DFT results

the aqueous cleavage of the Ga-O bond of [Ga(OH)3-OSi(OH)3]⁻ (a cluster model of a silicate of Ga) by H2O2 (keeping its O-O bond) (3 further explicit waters, etchant at 1 mol/L, a path on which the metal first binds the new group) was studied in PBE0-D3(BJ)/SMD//B3LYP-D4 (remark: this method missed its lab check; includes the metal's uptake of water; the metal may hold too few waters; forms with a further bridge, which can be much lower, were left out), where its ΔG‡(TS1) vs. separated reactants (Ga–O formation + H transfer, 25 °C) equals 39.4 kJ mol⁻¹.